Simulation summary

Q: What does r²SCAN+SOC give for Co$_{2}$CuAl in Fm$\bar{3}$m, #225?
A: The N(E) within ~0.2 eV of E$_{F}$ is 1.042 states/eV per atom, the maximum spin magnetic moment on a single atom is 1.151 Bohr magnetons and the highest atom-resolved orbital moment m$_{L}$ in absolute value is 0.077 Bohr magnetons.

Q: What does PET-MAD-S 1.6 (machine-learned potential) give for CdCu$_{6}$Si in P$\bar{6}$m2, #187 (remark: without LO-TO splitting)?
A: The ω$_{max}$(Γ) is 252 1/cm.

Task: estimate the HSE06 result for ScTiAu2 in Pmma (remark: doubtful: the cell isn't fully relaxed).
Answer: atomic volume 18.3 Å³/atom

Task: estimate the HISS+SOC result for La$_{3}$Y$_{3}$Zn$_{3}$Al$_{2}$Ga in Imm2, #44.
Answer: calculated band-gap energy 0.00 eV

Q: What does PBEsol give for Zn$_{3}$CdSSe$_{2}$Te in Pm, #6?
A: The atomic volume is 24.3 Å³/atom.

Q: What does r2SCAN give for NbRu$_{5}$ in P$\bar{6}$2m, #189?
A: The wavenumber of the lowest-lying optical phonon at the Brillouin zone centre (negative if imaginary) is 159.9 1/cm.

Task: estimate the r2SCAN result for β-HfMo2O8 in C2/c (-1% biaxial strain in the (001) plane).
Answer: E$_{strain}$ 1.733 meV per atom and mean in-plane stress (negative in compression) -2.192 GPa

Task: estimate the PBEsol result for Ca2Bi2O7 in P-1 (remark: doubtful).
Answer: total (electronic + ionic) dielectric constant 14.9

Q: What does PET-MAD-S 1.6 (machine-learned potential) give for Cs$_{2}$MgI$_{3}$Cl in Immm, #71?
A: The atomic volume is 41.7 Å³/atom.

Q: What does MACE-MPA-0 (machine-learned potential) give for CdHgZn$_{2}$Se$_{4}$ in P$\bar{4}$2m, #111?
A: The bulk modulus B is 47 GPa.

Task: estimate the PBEsol result for NaGaGeSe2S2 in C2.
Answer: bulk modulus B 24 GPa

Task: estimate the GAM result for Sr$_{2}$LaTaO$_{6}$ in R$\bar{3}$, #148.
Answer: wavenumber of the lowest-lying optical phonon at the Brillouin zone centre (negative if imaginary) 36.98 1/cm, relative permittivity ε$_{r}$ (electronic contribution, averaged over directions) 4.377, orientationally averaged refractive index in the long-wavelength limit 2.092 and optical anisotropy Δn (n$_{e}$ − n$_{o}$) -0.022

Task: estimate the HSE06 result for VRh in Pmma.
Answer: N(E) within ~0.2 eV of E$_{F}$ 0.725 states/eV per atom and avg. Fermi velocity v$_{F}$ 4.391 10⁵ m/s

Q: What does r²SCAN+D3(BJ)-ATM give for NbSbP2O10 in P4mm (under biaxial strain of +1.6% in the (001) plane)?
A: The wavenumber of the lowest-lying optical phonon at the Brillouin zone centre (negative if imaginary) is -38.97 1/cm, the relative permittivity ε$_{r}$ (electronic contribution, averaged over directions) is 3.752 and the orientationally averaged refractive index in the long-wavelength limit is 1.937.

Q: What does r²SCAN+D3(BJ)-ATM+SOC give for Au5Sn in R32 (-0.75% uniaxial strain along [0001]) (remark: doubtful: the k-mesh, or the interpolation on it, may be too coarse)?
A: The E$_{strain}$ is 0.349 meV per atom and the uniaxial stress σ (positive in tension) is -0.885 GPa.

Q: What does optB86b-vdW give for Ni2CuAl3 in Cmmm?
A: The N(E) within ~0.2 eV of E$_{F}$ is 0.273 states/eV per atom.